* BaCu9Sn4 (110) surface [I4/mcm, no. 140]: DFT (r2SCAN) surface energy per unit area 1.0 J/m²
* YMg2Cu9 (10-10) surface [P63/mmc, no. 194]: DFT (r2SCAN) surface energy per unit area 1.4 J/m²
* Ga16Sn7TcO32 (11-1) surface [Cm, no. 8]: DFT (r2SCAN) (remark: may be polar) surface energy per unit area 1.0 J/m²
* Sr2PtGa [R3m], (0001) surface: r²SCAN+rVV10 surface energy per unit area 0.3 J/m²
* Lu12TaSb3O28 (201) surface [C2/m, no. 12]: DFT (r2SCAN) surface energy per unit area 1.2 J/m²
* Tl24MgHg7Br40 (112) surface [I-4m2, no. 119]: DFT (r2SCAN) surface energy per unit area 0.1 J/m²
* Ca3Mo2O7 (100) surface [Cmc21, no. 36]: DFT (r2SCAN) surface energy per unit area 0.9 J/m²
* ScGe2 [Cmcm], (021) surface: DFT-PBEsol surface energy per unit area 1.3 J/m²
* Ti3O (11-22) surface [P312, no. 149]: DFT (r2SCAN) surface energy per unit area 2.1 J/m²
* Pd6BiSb [Pmma], (100) surface: DFT (r2SCAN) surface energy per unit area 1.0 J/m²
* PbSnTe2 [P4/mmm], (110) surface: r²SCAN+rVV10 surface energy per unit area 0.3 J/m²
* La3AlC3 (210) surface [Pmma, no. 51]: r²SCAN+D4 surface energy per unit area 0.9 J/m²
* alpha-ThSi2-type LaGe2 [I41/amd], (107) surface: DFT (r2SCAN) surface energy per unit area 0.7 J/m²
* BaLa3MgAlO8 [Amm2], (100) surface: DFT (r2SCAN) surface energy per unit area 1.2 J/m²
* Li4MgHg (11-20) surface [P-3m1, no. 164]: DFT (r2SCAN) surface energy per unit area 0.7 J/m²
* SrAg2Au (114) surface [I4/mmm, no. 139]: DFT (r2SCAN) (remark: perhaps lowered by a distortion) surface energy per unit area 0.3 J/m²
* Sc2NiGa8 [P4/mmm], (113) surface, no spin: DFT (r2SCAN) surface energy per unit area 1.0 J/m²
* CaLa2PtO6 [P21/c], (111) surface: r²SCAN+rVV10 surface energy per unit area 1.5 J/m²
* Ba2Mn(AsO4)2 (100) surface [P21/c, no. 14]: r²SCAN+U surface energy per unit area 0.7 J/m²
* SrV2O5 (021) surface [Pmmn, no. 59]: DFT (r2SCAN) surface energy per unit area 0.8 J/m²
* MnPtZn2 (100) surface [Pmmn, no. 59]: DFT (r2SCAN) surface energy per unit area 1.3 J/m²
* Lu2Ni2Al (001) surface [Immm, no. 71], spin-restricted: DFT (r2SCAN) surface energy per unit area 1.4 J/m²
* ThFeCo4 (20-21) surface [P-6m2, no. 187]: DFT (r2SCAN) surface energy per unit area 2.0 J/m²
* KMgAs (001) surface [P4/nmm, no. 129]: r²SCAN+rVV10 surface energy per unit area 0.2 J/m²
* Cs2PdC2 (21-30) surface [P-3m1, no. 164]: DFT (r2SCAN) surface energy per unit area 0.3 J/m²
* La6Sn3O2 (021) surface [Cmmm, no. 65]: DFT (r2SCAN) surface energy per unit area 0.7 J/m²
* EuSbO4 (210) surface [P21/c, no. 14]: r²SCAN+rVV10 surface energy per unit area 1.4 J/m²
* Cu2HgSnTe3Se (001) surface [Cm, no. 8]: r²SCAN+rVV10 surface energy per unit area 0.4 J/m²
* Ti3V3C (100) surface [Fd-3m, no. 227]: DFT (r2SCAN) surface energy per unit area 2.2 J/m²
* LiCa4B3N6 (100) surface [Im-3m, no. 229]: DFT (r2SCAN) (remark: may be polar) surface energy per unit area 1.7 J/m²
* BaTa2O6 (100) surface [Pmma, no. 51]: DFT (r2SCAN) surface energy per unit area 0.9 J/m²
* LaPtGe (101) surface [I41md, no. 109]: DFT (r2SCAN) surface energy per unit area 1.2 J/m²